Calculated properties

Crystal & Symmetry & Case & Theory & Remark & Result \\
\hline
hexagonal Ta$_{2}$NbMoSe$_{8}$ & P$\bar{6}$m2 & vanadium at the Nb position, sublattice concentration 1/4 & HSE06+D3(BJ) & - & D(E) averaged from about 0.4 eV below to about 0.4 eV above E$_{F}$ 0.155 states/eV per atom; spin polarization near the Fermi level -36.22 %; total spin moment per cell 10.87 μB; maximum spin magnetic moment on a single atom 1.768 μB \\
TiSnS3Se & Imm2 & As substituting for Se, 1 in 6 & r²SCAN & - & D(E) averaged from about 0.4 eV below to about 0.4 eV above E$_{F}$ 0.210 states/eV per atom \\
L12 FePd3 & Pm-3m & Sb substituting for Fe, 11.1% Sb & mBEEF & - & D(E) averaged from about 0.4 eV below to about 0.4 eV above E$_{F}$ 0.746 states/eV per atom; spin polarization near the Fermi level -48.06 %; total spin moment per cell 35.97 μB; maximum spin magnetic moment on a single atom 3.538 μB \\
trigonal Hf$_{8}$Ga$_{2}$C$_{3}$N$_{3}$ & P$\bar{3}$m1 & - & GGA-PBEsol & - & D(E) averaged from about 0.4 eV below to about 0.4 eV above E$_{F}$ 0.237 states/eV per atom \\
cubic FePt$_{6}$Cu & Fm$\bar{3}$m & neutral antisite Fe on the Cu sublattice (Fe$_{Cu}$), supercell size: 32 atoms & r²SCAN+rVV10 & not the ground state & D(E) averaged from about 0.4 eV below to about 0.4 eV above E$_{F}$ 0.754 states/eV per atom; spin polarization near the Fermi level -10.25 %; maximum spin magnetic moment on a single atom 3.585 μB \\
monoclinic Pt$_{2}$Te & C2/m & Pb at the Pt position (Pb$_{Pt}$) (8-fold site), sublattice concentration 1/24 & HSE & - & D(E) averaged from about 0.4 eV below to about 0.4 eV above E$_{F}$ 0.360 states/eV per atom \\
Ta2W2MoN5 & P-6m2 & neutral Mo vacancy, 40-atom cell & LDA & - & D(E) averaged from about 0.4 eV below to about 0.4 eV above E$_{F}$ 0.336 states/eV per atom \\
CuZnBi & - & sheet & r²SCAN+SOC & doubtful & D(E) averaged from about 0.4 eV below to about 0.4 eV above E$_{F}$ 0.286 states/eV per atom \\
tetragonal Ca$_{2}$Pd$_{3}$AuGa$_{4}$ & P$\bar{4}$m2 & neutral Pd vacancy (V$_{Pd}$) (4-fold site), supercell size: 30 atoms & r²SCAN+SOC & - & D(E) averaged from about 0.4 eV below to about 0.4 eV above E$_{F}$ 0.464 states/eV per atom \\
monoclinic ordered Ta$_{0.4}$Nb$_{0.6}$Ru & P2/m & Hf at the Ta position (Hf$_{Ta}$), sublattice concentration 1/6 & r²SCAN+SOC & - & D(E) averaged from about 0.4 eV below to about 0.4 eV above E$_{F}$ 0.569 states/eV per atom \\
Ti3Nb3Ir2 & Pmm2 & neutral Ti vacancy (site 2 of 2), 32-atom cell & optB88-vdW & - & D(E) averaged from about 0.4 eV below to about 0.4 eV above E$_{F}$ 0.949 states/eV per atom \\
orthorhombic FeCo$_{5}$Ni$_{12}$ & Cmmm & - & BEEF-vdW & - & D(E) averaged from about 0.4 eV below to about 0.4 eV above E$_{F}$ 1.075 states/eV per atom; spin polarization near the Fermi level -66.79 %; maximum spin magnetic moment on a single atom 2.686 μB \\
La2YRh4Sb3 & P-4m2 & neutral Rh vacancy (site 2 of 3), 30-atom cell & GGA-PBEsol & - & D(E) averaged from about 0.4 eV below to about 0.4 eV above E$_{F}$ 0.685 states/eV per atom \\
orthorhombic Ti$_{4}$Al$_{3}$ & Cmmm & - & HSE & - & D(E) averaged from about 0.4 eV below to about 0.4 eV above E$_{F}$ 0.444 states/eV per atom \\
tetragonal Sr$_{2}$Rh$_{3}$PtGa$_{4}$ & P$\bar{4}$m2 & neutral Rh vacancy (V$_{Rh}$) (5-fold site), supercell size: 30 atoms & TASK & - & D(E) averaged from about 0.4 eV below to about 0.4 eV above E$_{F}$ 0.388 states/eV per atom \\
hexagonal Mg$_{2}$Al$_{3}$B$_{10}$ & P6/mmm & P at the B position (P$_{B}$) (site 2 of 3), with 10% phosphorus & HSE & - & D(E) averaged from about 0.4 eV below to about 0.4 eV above E$_{F}$ 0.102 states/eV per atom \\
hexagonal HfPdGe & P6$_{3}$mc & neutral Hf vacancy (V$_{Hf}$), supercell size: 36 atoms & rev-vdW-DF2 & - & D(E) averaged from about 0.4 eV below to about 0.4 eV above E$_{F}$ 0.393 states/eV per atom \\
trigonal Hf$_{5}$Si$_{4}$ & P$\bar{3}$1m & neutral Hf vacancy (V$_{Hf}$) (8-fold site), supercell size: 54 atoms & HSE12s & - & D(E) averaged from about 0.4 eV below to about 0.4 eV above E$_{F}$ 0.375 states/eV per atom \\
orthorhombic La$_{4}$Te$_{7}$ & Cmm2 & Br at the Te position (Br$_{Te}$) (5-fold site), sublattice concentration 1/21 & BEEF-vdW & - & D(E) averaged from about 0.4 eV below to about 0.4 eV above E$_{F}$ 0.237 states/eV per atom \\
trigonal Co$_{2}$AlSi$_{2}$ & P$\bar{3}$m1 & Li at the Al position (Li$_{Al}$), with 11.1% lithium & GGA-PBEsol & - & D(E) averaged from about 0.4 eV below to about 0.4 eV above E$_{F}$ 0.407 states/eV per atom \\
tetragonal Mg$_{2}$Sc$_{2}$Au$_{2}$AgZn & P$\bar{4}$m2 & neutral Mg vacancy (V$_{Mg}$), supercell size: 32 atoms & r²SCAN+SOC & - & D(E) averaged from about 0.4 eV below to about 0.4 eV above E$_{F}$ 0.515 states/eV per atom \\
tetragonal VPt$_{12}$Au$_{3}$ & P4/mmm & neutral O at an interstitial site (O$_{i}$), supercell size: 32 atoms & r²SCAN & - & D(E) averaged from about 0.4 eV below to about 0.4 eV above E$_{F}$ 0.963 states/eV per atom \\
tetragonal Y$_{4}$Ag & I4/m & neutral Ag interstitial (Ag$_{i}$), supercell size: 25 atoms & r²SCAN+SOC & - & D(E) averaged from about 0.4 eV below to about 0.4 eV above E$_{F}$ 1.250 states/eV per atom \\
trigonal Sc$_{3}$RuCo$_{2}$Ga$_{3}$ & P31m & neutral antisite Ga on the Co sublattice (Ga$_{Co}$), supercell size: 27 atoms & HSE & doubtful: the run may have ended in a false, metastable or unconverged electronic or spin state & D(E) averaged from about 0.4 eV below to about 0.4 eV above E$_{F}$ 0.475 states/eV per atom; spin polarization near the Fermi level -10.61 %; total spin moment per cell 4.804 μB; maximum spin magnetic moment on a single atom 1.769 μB \\
monoclinic Fe$_{3}$PtNi$_{8}$ & P2/m & neutral Ni vacancy (V$_{Ni}$) (site 5 of 5), supercell size: 24 atoms & GGA-PBEsol & - & D(E) averaged from about 0.4 eV below to about 0.4 eV above E$_{F}$ 0.876 states/eV per atom; spin polarization near the Fermi level -53.69 %; total spin moment per cell 27.77 μB; maximum spin magnetic moment on a single atom 2.965 μB \\
rhombohedral niobium gallium carbide & R$\bar{3}$m & neutral Nb vacancy (V$_{Nb}$), supercell size: 28 atoms & HSE & - & D(E) averaged from about 0.4 eV below to about 0.4 eV above E$_{F}$ 0.328 states/eV per atom \\
Sc2FeAu & P4/mmm & - & r²SCAN+rVV10 & - & D(E) averaged from about 0.4 eV below to about 0.4 eV above E$_{F}$ 0.487 states/eV per atom \\
hexagonal CaPt$_{2}$In & P6$_{3}$/mmc & - & r²SCAN & - & D(E) averaged from about 0.4 eV below to about 0.4 eV above E$_{F}$ 0.385 states/eV per atom \\
tetragonal CaZn$_{11}$ & I4$_{1}$/amd & neutral Zn vacancy (V$_{Zn}$) (site 1 of 3), supercell size: 24 atoms & HSEsol & - & D(E) averaged from about 0.4 eV below to about 0.4 eV above E$_{F}$ 0.194 states/eV per atom \\
hexagonal Zr$_{4}$InC$_{2}$S & P$\bar{6}$m2 & neutral C interstitial (C$_{i}$), supercell size: 32 atoms & HSE & doubtful: the average over energy may be far from the value at the Fermi level itself, and can even change the other way & D(E) averaged from about 0.4 eV below to about 0.4 eV above E$_{F}$ 0.288 states/eV per atom \\
SmVO3 & Pnma & - & r²SCAN & - & D(E) averaged from about 0.4 eV below to about 0.4 eV above E$_{F}$ 0.720 states/eV per atom; spin polarization near the Fermi level 99.47 %; maximum spin magnetic moment on a single atom 5.195 μB \\
HfCo2P2 & P-3m1 & neutral N interstitial, 30-atom cell & r²SCAN+rVV10 & - & D(E) averaged from about 0.4 eV below to about 0.4 eV above E$_{F}$ 0.587 states/eV per atom \\